Simulation summary

chalcopyrite CuAlS<sub>2</sub>, (110)-oriented surface, terminated by CuAlS<sub>2</sub> over CuAlS<sub>2</sub>, from the bulk band edges by HSE -> ionization energy 6.35 eV
C in Fd-3m, As on C's site next to interstitial H by HSE -> binding energy (positive if they attract) (As_C(+1) + H_i(0) → As_C–H_i(+1)) -0.31 eV, binding energy (positive if they attract) (As_C(+1) + H_i(-1) → As_C–H_i(0)) 1.12 eV
LuCuO<sub>3</sub> in Pnma, orthorhombic, neutral Lu vacancy (VLu), Lu-rich conditions by r²SCAN -> unrelaxed formation energy 14.87 eV, change of net moment 1 μB
sinoite (Si<sub>2</sub>N<sub>2</sub>O), N vacancy adjacent to a C atom occupying a N lattice site (VN–CN) by PBE0 (remark: C_N–v_N can rearrange into a lower defect) -> transition level above valence band (+3/+2) 0.78 eV, transition level above valence band (-1/-2) 4.85 eV
UOSe in P4/nmm, tetragonal, (001)-oriented surface, terminated by Se over U by r²SCAN -> work function 5.60 eV
Zn<sub>2</sub>GaO<sub>2</sub>N in Cmc2<sub>1</sub>, orthorhombic, (110)-oriented surface, terminated by ZnO over ZnO, from the bulk band edges by r²SCAN -> electron affinity 4.41 eV
HfNbC<sub>2</sub> in R-3m, rhombohedral, (10-11)-oriented surface, terminated by Hf over C by r²SCAN -> work function 3.24 eV
ZrO2 in P42/nmc, (001) surface, ending in O over Zr, from the bulk band edges by r²SCAN -> ionization energy 8.15 eV
CaAg<sub>4</sub> in I4/m, tetragonal, (110)-oriented surface, terminated by Ag over Ag and Ca by r²SCAN -> work function 4.17 eV
monoclinic HfO<sub>2</sub> in P2<sub>1</sub>/c, monoclinic, Si atom occupying a Hf lattice site adjacent to a Lu atom occupying a Hf lattice site (SiHf–LuHf) by HSE (remark: some electrons of Lu_Hf–Si_Hf(-3) may be the host's own) -> net spin moment (charge -3) 0 μB
Sc2Te3 in Fddd, Sb on Te's site, site 32h at 0.12 0.37 0.54 by r2SCAN+rVV10 with HSE06 band edges -> transition level above valence band (0/-1) 0.01 eV, transition level below conduction band (0/-1) 0.59 eV
Li<sub>16</sub>Ta<sub>2</sub>ON<sub>8</sub> in R-3, rhombohedral, (10-14)-oriented surface, terminated by Li<sub>2</sub>N over Li by r²SCAN -> filled surface states above valence top 0.44 eV, empty surface states below conduction bottom 1.46 eV, tensile surface stress averaged over directions -0.3 N/m
Ag<sub>2</sub>GaAlTe<sub>4</sub> in I-4, tetragonal, (101)-oriented surface, terminated by Ag over Te, Ag, Te and Ga, from the bulk band edges by r2SCAN+rVV10 -> electron affinity 3.93 eV
Ba8As5Se in I-4, (100) surface, ending in half a plane of As over 2 Ba by r2SCAN+rVV10 -> work function 1.87 eV
Cs<sub>2</sub>CoF<sub>6</sub> in Fm-3m, cubic, (331)-oriented surface, terminated by 2 F over Cs, from the bulk band edges by r2SCAN+U -> ionization energy 7.99 eV
FeGa<sub>3</sub> in P4<sub>2</sub>/mnm, tetragonal, (111)-oriented surface, terminated by 2 Ga over Fe, from the bulk band edges by HSE -> ionization energy 4.74 eV